Compound, Symmetry, Theory, Remark, ΔEf [eV per atom]
Ti4RuAu, P4/mmm, OFR2, doubtful: it includes the strain energy of another functional's geometry, -0.4
Al₈Pt₄IrAg, P2/m, PBEsol, -, -0.8
Hf4MoGa, P4/mcc, HSE06, -, -0.1
Mg₄BaGeSi₂, P4/mmm, PBEsol, -, -0.4